Simulation summary

amorphous InGaZnO4 with a low mass density of 5.53 g cm⁻³, In atom (with a share of the trapped electrons; neighbours O at 2.07, 2.10, 2.13 and 2.15 Å; nearest metal In at 3.05 Å; 4.56 Å from the defect) at interstitial H (charge -1; as a hydroxyl; nearest metals Ga at 2.4 Å, Ga at 2.5 Å, Zn at 2.5 Å, Zn at 2.7 Å and In at 2.9 Å) | HSE06 on r²SCAN geometries (remark: such values missed their lab check, which had only other elements; a learned potential made the glass; metals trap two of the electrons, and in HSE06 such forms are almost never as stable as charge +1; includes a lasting rearrangement of the glass; the sign means little, as η is near 1) | indium-115 quadrupolar coupling C_Q: -117 MHz | EFG tensor asymmetry: 0.90